[vdW-DF3-opt2] HgPF6Br (P1) (remark: doubtful): hole mass (harmonic mean over directions) = 5.512 m_e
[rVV10] PbCdSn2S4 (Pm), isolated sheet, 1 layer thick (remark: doubtful): hole mass (harmonic mean over directions) = 0.489 m_e